When an H atom (neighbours Zn at 1.62 Å (which has 3 O), Zn at 1.73 Å (3 O); nearest O at 2.59 and 2.76 Å) at an O vacancy holding one H (charge -1; as H on metal; the missing O was bonded to 1 Ga and 3 Zn; nearest metals Zn at 1.9 Å, Zn at 2.0 Å, Ga at 2.1 Å, Zn at 2.7 Å and Ga at 2.8 Å) in a-In–Ga–Zn–O with cation ratio In:Ga:Zn = 1:3:6 is calculated with r²SCAN (remark: such values missed their lab check, which had only other elements; a learned potential made the glass; metals trap two of the electrons, and in HSE06 such forms are almost never as stable as charge +1), the quadrupole coupling C_Q of ²H is 0.052 MHz and the field-gradient asymmetry η is 0.75.
When an H atom (of a hydroxyl; nearest O at 0.994 and 1.67 Å; its O has Zn at 1.94 Å (which has 4 O), Zn at 2.01 Å (4 O), Zn at 2.10 Å (4 O)) at interstitial H (charge +1; as a hydroxyl; nearest metals Zn at 2.5 Å, Ga at 2.5 Å, Zn at 2.5 Å, Zn at 2.6 Å and Zn at 2.7 Å) in amorphous gallium-zinc oxide (1:5 Ga:Zn) is calculated with r²SCAN (remark: such values missed their lab check, which had only other elements; a learned potential made the glass), the quadrupole coupling C_Q of ²H is 0.206 MHz and the field-gradient asymmetry η is 0.07.
When an H atom (of a hydroxyl; nearest O at 0.971 and 2.57 Å; its O has In at 2.18 Å (which has 6 O), In at 2.20 Å (5 O), In at 2.33 Å (6 O)) at interstitial H (charge +1; as a hydroxyl; nearest metals In at 2.7 Å, In at 2.7 Å, In at 2.8 Å, Ga at 3.1 Å and In at 3.5 Å) in amorphous In-Ga oxide (In:Ga = 3:1) is calculated with r²SCAN (remark: such values missed their lab check, which had only other elements; a learned potential made the glass), the quadrupole coupling C_Q of ²H is 0.286 MHz and the field-gradient asymmetry η is 0.03.
We ran r²SCAN on an H atom (of a hydroxyl; nearest O at 0.967 and 2.35 Å; its O has In at 2.20 Å (which has 6 O), In at 2.20 Å (5 O), In at 2.48 Å (4 O)) at interstitial H (charge -1; as a hydroxyl; nearest metals In at 2.5 Å, In at 2.5 Å, Zn at 2.9 Å, In at 2.9 Å and Zn at 3.0 Å) in a-In–Ga–Zn–O with cation ratio In:Ga:Zn = 2:1:3 (remark: such values missed their lab check, which had only other elements; a learned potential made the glass; metals trap two of the electrons, and in HSE06 such forms are almost never as stable as charge +1; includes a lasting rearrangement of the glass) and found that its quadrupole coupling C_Q of ²H is 0.301 MHz and its field-gradient asymmetry η is 0.05.
When an H atom (neighbours Ga at 1.62 Å (which has 3 O), Zn at 1.87 Å (3 O); nearest O at 2.76 and 2.91 Å) at an O vacancy holding one H (charge +1; as H on metal; the missing O was bonded to 2 Ga and 1 Zn; nearest metals Ga at 1.7 Å, Zn at 2.1 Å, Ga at 2.4 Å, Zn at 3.5 Å and Zn at 3.6 Å) in a-In–Ga–Zn–O with cation ratio In:Ga:Zn = 1:1:2 is calculated with r²SCAN (remark: such values missed their lab check, which had only other elements; a learned potential made the glass), the quadrupole coupling C_Q of ²H is 0.064 MHz and the field-gradient asymmetry η is 0.37.
When an H atom (of a hydroxyl; nearest O at 0.979 and 1.89 Å; its O has In at 2.19 Å (which has 6 O), In at 2.34 Å (6 O), In at 2.49 Å (6 O)) at interstitial H (charge +1; as a hydroxyl; nearest metals In at 2.5 Å, In at 2.7 Å, In at 2.7 Å, In at 2.8 Å and In at 2.9 Å) in amorphous indium-gallium oxide (2:1 In:Ga) is calculated with HSE06 on r2SCAN geometries (remark: such values missed their lab check, which had only other elements; a learned potential made the glass), the quadrupole coupling C_Q of ²H is 0.253 MHz and the field-gradient asymmetry η is 0.05.
We ran LAK on r2SCAN geometries on an H atom (neighbours Zn at 1.62 Å (which has 3 O), Zn at 1.77 Å (4 O); nearest O at 2.56 and 2.58 Å) at an O vacancy with one H 2.6 Å away (charge -1; as H on metal; the missing O was bonded to 2 In and 2 Zn; the metals nearest to the vacant site are In at 1.6 Å, In at 2.0 Å, Zn at 2.2 Å, Zn at 2.3 Å and Ga at 3.4 Å) in amorphous InGaZnO4 of low density (5.24 g/cm³) (remark: such values missed their lab check, which had only other elements; a learned potential made the glass; metals trap two of the electrons, and in HSE06 such forms are almost never as stable as charge +1) and found that its quadrupole coupling C_Q of ²H is 0.049 MHz and its field-gradient asymmetry η is 0.64.
We ran LAK on r2SCAN geometries on an H atom (neighbours Zn at 1.59 Å (which has 3 O), Zn at 1.68 Å (3 O); nearest O at 2.43 and 2.61 Å) at interstitial H (charge -1; as H on metal; nearest metals Zn at 1.6 Å, Zn at 1.7 Å, Ga at 2.5 Å, Zn at 2.9 Å and Zn at 2.9 Å) in amorphous Ga-Zn oxide (Ga:Zn = 1:2) (remark: such values missed their lab check, which had only other elements; a learned potential made the glass; usually not the lowest form at this charge; includes a lasting rearrangement of the glass) and found that its quadrupole coupling C_Q of ²H is 0.081 MHz and its field-gradient asymmetry η is 0.33.
We ran r²SCAN on an H atom (neighbours In at 1.79 Å (which has 4 O), In at 2.31 Å (5 O); nearest O at 2.82 and 2.83 Å) at an O vacancy holding two H (charge +2; as one H on metal and a hydroxyl; the missing O was bonded to 4 In; nearest metals In at 1.9 Å, In at 2.4 Å, In at 2.5 Å, In at 2.9 Å and Zn at 3.5 Å) in amorphous indium-zinc oxide (2:1 In:Zn) (remark: such values missed their lab check, which had only other elements; a learned potential made the glass) and found that its quadrupole coupling C_Q of ²H is 0.060 MHz and its field-gradient asymmetry η is 0.08.
When an H atom (neighbours Zn at 1.66 Å (which has 3 O), Zn at 1.74 Å (3 O); nearest O at 2.64 and 2.93 Å) at an O vacancy holding two H (charge +2; as one H on metal and a hydroxyl; the missing O was bonded to 1 In and 2 Zn; nearest metals Zn at 1.9 Å, Zn at 2.0 Å, In at 2.2 Å, Zn at 2.7 Å and Zn at 3.1 Å) in amorphous In-Ga-Zn oxide (In:Ga:Zn = 5:1:6) is calculated with LAK on r2SCAN geometries (remark: such values missed their lab check, which had only other elements; a learned potential made the glass), the quadrupole coupling C_Q of ²H is 0.069 MHz and the field-gradient asymmetry η is 0.31.
When an H atom (neighbours Zn at 1.60 Å (which has 3 O), Zn at 1.77 Å (4 O); nearest O at 2.74 and 2.78 Å) at interstitial H (charge -1; as H on metal; nearest metals Zn at 1.6 Å, Zn at 1.8 Å, In at 2.6 Å, Ga at 3.1 Å and Ga at 3.4 Å) in amorphous In-Ga-Zn oxide (In:Ga:Zn = 2:3:1) is calculated with HSE06 on r2SCAN geometries (remark: such values missed their lab check, which had only other elements; a learned potential made the glass; usually not the lowest form at this charge; includes a lasting rearrangement of the glass), the quadrupole coupling C_Q of ²H is 0.055 MHz and the field-gradient asymmetry η is 0.69.
When an H atom (neighbours Zn at 1.71 Å (which has 3 O), In at 1.96 Å (5 O); nearest O at 2.69 and 2.70 Å) at an O vacancy holding one H (charge -1; as H on metal; the missing O was bonded to 2 In and 2 Zn; nearest metals Zn at 1.9 Å, In at 2.1 Å, In at 2.3 Å, Zn at 2.7 Å and Zn at 3.2 Å) in amorphous indium-zinc oxide (1:2 In:Zn) is calculated with LAK on r2SCAN geometries (remark: such values missed their lab check, which had only other elements; a learned potential made the glass; it may ionize in a larger cell; metals trap two of the electrons, and in HSE06 such forms are almost never as stable as charge +1), the quadrupole coupling C_Q of ²H is 0.068 MHz and the field-gradient asymmetry η is 0.06.
When an H atom (neighbours Zn at 1.73 Å (which has 3 O), In at 1.92 Å (5 O); nearest O at 2.58 and 2.60 Å) at interstitial H (charge -1; as H on metal; nearest metals Zn at 1.7 Å, In at 1.9 Å, In at 3.1 Å, Zn at 3.2 Å and In at 3.2 Å) in a-In–Ga–Zn–O with cation ratio In:Ga:Zn = 4:1:1 is calculated with r²SCAN (remark: such values missed their lab check, which had only other elements; a learned potential made the glass; usually not the lowest form at this charge), the quadrupole coupling C_Q of ²H is 0.050 MHz and the field-gradient asymmetry η is 0.35.